Calculated properties

| compound | space group | system | functional | remark | maximum atom-resolved spin moment [μ_B] |
|---|---|---|---|---|---|
| EuZnSbF | - | slab model of the (100) surface, t ≈ 8 Å, outermost Sb atoms replaced with P | DFT-PBEsol | - | 6.704 |
| (010)-oriented SrVO₃ surface | P2₁/m, no. 11 | film thickness 4.0 Å | HLE17 | - | 1.051 |
| Y₃NiAlS₇ | P6₃, no. 173 | P replacing S (site 3 of 3), sublattice concentration 1/14 | DFT-r2SCAN | - | 1.206 |
| (101)-oriented Ruddlesden-Popper Sr₃Fe₂O₆ surface | - | film thickness 3.7 Å | HSEsol | not the ground state | 3.879 |
| (010)-oriented TiVO₄ surface | Pmc2₁, no. 26 | film thickness 8.7 Å | DFT-r2SCAN | - | 0.786 |
| SrMnF6 | R-3m | (11-20) surface, 7.1 Å film | PBEsol+U | - | 2.836 |
| FeVP₂O₈F₂ | P-1, no. 2 | - | DFT-PBEsol | - | 4.042 |
| CsScMnBr₆ | P312, no. 149 | - | optB88-vdW | - | 4.486 |
| chalcopyrite CuGaSe₂ | - | Ni replacing Ga, sublattice concentration 1/10 | DFT-HSE06 | - | 1.388 |
| Na₄NpO₅ | I4/m, no. 87 | - | MVS | - | 1.336 |
| (11-20)-oriented hexagonal Gd₂O₂S surface | P-3m1, no. 164 | film thickness 5.7 Å | DFT-PBEsol | - | 6.852 |
| CsMnBiCl₆ | P312, no. 149 | - | TASK | - | 4.635 |
| TiCoPtGa | R3m, no. 160 | - | DFT-r2SCAN | - | 1.698 |
| GdP₅ | P2₁/m, no. 11 | - | DFT-PBEsol | - | 6.968 |
| GeC | P2/m | neutral C vacancy (site 2 of 2), 32-atom cell | r2SCAN+D3(BJ) | - | 0.045 |
| NbFeSe₂ | P2₁/c, no. 14 | - | HSEsol | - | 2.921 |
| BaIr | R-3m, no. 166 | neutral Ir monovacancy, 28 atoms/cell | DFT-PBEsol | - | 0.000 |
| MnZn₂N₃ | Cmc2₁, no. 36 | - | r2SCAN+rVV10 | not the ground state | 1.769 |
| V₂CdBr₆ | C2/m, no. 12 | atomically thin sheet, 1-layer | HSE12 | not the ground state | 2.743 |
| beta-V₂O₅ | P2₁/m, no. 11 | Ir replacing vanadium (4-fold site), sublattice concentration 1/8 | r2SCAN+D3(BJ) | doubtful | 0.777 |
| Cr₄SnSe₈ | R-3m, no. 166 | - | DFT-HSE06 | - | 3.048 |
| Pb₃SnO₆ | R-3, no. 148 | In replacing Pb (site 1 of 2), 8.33% In doping | DFT-r2SCAN | - | 0.041 |
| (10-11)-oriented hexagonal Pu₂O₃ surface | - | film thickness 8.5 Å | DFT-r2SCAN | - | 5.070 |
| Ga6AlP3As4 | Cm | neutral As vacancy (site 1 of 4), 42-atom cell | DD-PBE0 | - | 0.127 |